[RPBE//rev-vdW-DF2] H–acac bond cleavage in adsorbed Hacac to give acac* and H* on the (111) face of Mo, Hacac: acetylacetone (enol), acac: acetylacetonate (remark: not checked against measurements): reaction energy E_rxn, non-interacting separate adsorbates = -1.07 eV
[rev-vdW-DF2] elementary step cyclo[C(CC)CCHCCHCH]* + O* -> cyclo[C(CC)CCCCHCH]* + OH* on the Ru(10-11) surface (remark: not checked against measurements): reaction energy E_rxn, non-interacting separate adsorbates = 0.88 eV